We ran r2SCAN on hexagonal AuRh3 [P-6m2] (fixed IrRh3 cell) and found that its e-ph resistivity at 300 K (I ∥ ab) is 18.01 μΩ·cm, its c-axis electron-phonon resistivity at 300 K is 19.54 μΩ·cm, its total EPC strength λ is 0.671 and its electron mean free path at 300 K is 3.197 nm.